Crystal & Case & Functional & Remark & min. O-Hf bond distance [angstrom] & d_max(O–Hf) [angstrom] & O–Si(ads) bond length [angstrom] \\
\hline
clean m-HfO2(001) & surface O atom (bonded to 2 Hf, and to Si of the adsorbate; 0.1 Å above the adsorbate-free surface's top heavy atom) beside reacted SiH4 (split into SiH3 (on Hf and O) and H (on Hf)), coverage 0.95 per nm² & r2SCAN+rVV10 & the surface is metastable, as it has a lower form; other products may be lower & 2.09 & 2.31 & 1.64 \\